{"compound": "O-terminated TiN(111) with 1 ML O on the sites of the next N layer and H on 1/3 of the O atoms", "system": "reaction O-H* + Hf(MeCp)2Me2 → O-Hf(MeCp)2Me* + CH4 (Hf(MeCp)2Me2 = dimethylbis(methylcyclopentadienyl)hafnium), 1.62 nm² cell", "method": "r2SCAN+rVV10", "partial charge of the reacting H atom at the transition state from Bader analysis [e]": 0.44, "partial charge of the reacting Hf atom at the transition state from Bader analysis [e]": 2.16, "partial charge of the reacting C atom at the transition state from Bader analysis [e]": -0.54}
{"compound": "hydroxylated monoclinic HfO2(-111), with 2.3 terminal OH and 2.3 bridging OH per nm²", "system": "reaction Ru(tmm)(CO)3 → Ru(tmm)(CO)2* + CO (Ru(tmm)(CO)3 = tricarbonyl(trimethylenemethane)ruthenium) at a full inhibitor layer of (dimethylamino)trimethylsilane (bound by SiMe3(NMe2) + H* → SiC3H9* + C2H7N; 3.1 per nm²), 1.31 nm² cell, gas at 10 Pa", "method": "transition-state theory on rev-vdW-DF2//r2SCAN+rVV10", "remark": "not checked against measurements; from a constrained structure, not a true saddle; the final products' energy is unknown; with estimated vibrations", "log10 of the site-normalised net rate (s⁻¹) at 150 °C, parallel reactions not considered": -56.6, "log10 of the site-normalised net rate (s⁻¹) at 250 °C, parallel reactions not considered": -45.9, "log10 of the site-normalised net rate (s⁻¹) at 350 °C, parallel reactions not considered": -38.7}
{"compound": "hydroxylated SiO₂(101) in the α-cristobalite phase with 4.9 single (Q³) silanol sites per nm²", "system": "reaction Mo(CO)6 → Mo(CO)5* + CO, 1.63 nm² cell, gas at 10 Pa", "method": "transition-state theory on r2SCAN+rVV10", "remark": "this method missed its lab check on sticking probabilities", "log10 of the site-normalised net rate (s⁻¹) at 150 °C, parallel reactions not considered": -9.7, "log10 of the site-normalised net rate (s⁻¹) at 250 °C, parallel reactions not considered": -7.8, "log10 of the site-normalised net rate (s⁻¹) at 350 °C, parallel reactions not considered": -6.5, "log10 of the site-normalised net rate (s⁻¹) at 450 °C, parallel reactions not considered": -5.5}
{"compound": "clean W(110)", "system": "reaction HfCl4 → HfCl3* + Cl* at a full inhibitor layer of isopropanol (bound by iPrOH → C3H7O* + ½ H2; 4.0 per nm²), 1.48 nm² cell, gas at 10 Pa", "method": "transition-state theory on optB88-vdW//r2SCAN+rVV10", "remark": "not checked against measurements; from a constrained structure, not a true saddle; the inhibitors move aside, over an unknown barrier; the top may be a constrained point on the way into the layer; with estimated vibrations", "log10 of the backward rate constant (s⁻¹) at 250 °C": 1.0}
{"compound": "bare Ru(0001)", "system": "reaction TiCl4 → TiCl3* + Cl* at a full inhibitor layer of bis(dimethylamino)dimethylsilane (bound by SiMe2(NMe2)2 → SiC6H17N2* + ½ H2; 1.9 per nm²), 1.57 nm² cell, gas at 10 Pa", "method": "transition-state theory on rev-vdW-DF2//r2SCAN+rVV10", "remark": "not checked against measurements; from a constrained structure, not a true saddle; the adsorbed precursor is ionized, so this holds only at about one per cell; the inhibitors move aside, over an unknown barrier; the rate leaves out the wait in a deeper state, so may be far too fast; the top may be a constrained point on the way into the layer; with estimated vibrations", "log10(k/s⁻¹) from the adsorbed state at 250 °C": 8.6}
{"compound": "Cu(100) bearing 0.5 ML of fourfold-hollow Cl in a centred (2×2) arrangement", "system": "reaction MoO2Cl2 → MoOCl2* + O*, 1.01 nm² cell", "method": "r2SCAN+rVV10", "Mo–O separation at the saddle point for the bond that breaks [Å]": 3.02, "lower bound on the imaginary frequency of the transition state [cm-1]": 44}